DFT results

Compound & Space group & System & Theory & Remark & Result \\
\hline
Sr2ZrTiO6 & C2/m & -1.6% biaxial strain in the (001) plane & r2SCAN meta-GGA & - & static dielectric constant 57.0 \\
tantalum ruthenium germanide (TaRu$_3$Ge$_2$) & No. 123 & -0.8% axial strain in the [001] direction & PET-OMat-S (machine-learned potential) & - & volume 14.6 Å³ per atom \\
intermetallic TiMoNi & No. 69 & - & r2SCAN meta-GGA & - & resistivity at 300 K 50.8 μΩ cm \\
Ga$_4$N$_2$AsSb & No. 25 & - & r2SCAN meta-GGA & - & density of states within about 0.4 eV of the Fermi level 0.173 states/eV per atom; highest zone-centre vibration of the computed cell 603.8 cm⁻¹ \\
ordered EuGa$_{0.5}$Al$_{0.5}$ & No. 160 & - & optB86b-vdW+U & - & net magnetic moment 3.79 μB per atom \\
intermetallic Hf$_4$PtCu & No. 123 & - & r2SCAN-L & - & density of states within about 0.2 eV of the Fermi level 0.622 states/eV per atom \\
intermetallic Ni$_8$Ga & No. 139 & - & PBEsol+SOC & - & density of states within about 0.2 eV of the Fermi level 1.419 states/eV per atom; largest spin moment on one atom 0.409 μB; largest orbital moment on one atom, in size 0.031 μB \\
beta-HgS & No. 216 & - & MACE-MPA-0 (machine-learned potential) & - & highest zone-centre vibration of the computed cell 245.4 cm⁻¹ \\
strontium tin fluoride (SrSnF$_6$) & No. 148 & - & M06-2X & - & calculated band gap 11.49 eV \\
CaAg$_2$SiSeS$_3$ & No. 1 & - & DFT (PBEsol) & doubtful: the gap is so narrow that the bands may be inverted & mean electron effective mass 0.24 electron masses \\
NaK2Br3 & I4/mmm & - & r2SCAN meta-GGA & - & formation energy -1.99 eV per atom \\
barium silver antimonide (BaAg$_2$Sb$_4$) & No. 70 & - & DFT-LDA & doubtful: it includes the strain energy of another functional's geometry & formation energy -0.15 eV per atom \\